Calculated properties

O vacancy with added Cl near the amorphous ZrO2/amorphous Al2O3 interface, within non-crystalline Al2O3, 0.1 Å from interface no. 1; HISS (remark: one site in one model; shallow levels aren't counted); preferred charge state for a Fermi level at the valence band top of amorphous ZrO2 1 e; stable defect charge for the Fermi level at the bottom of the conduction band of amorphous ZrO2 -1 e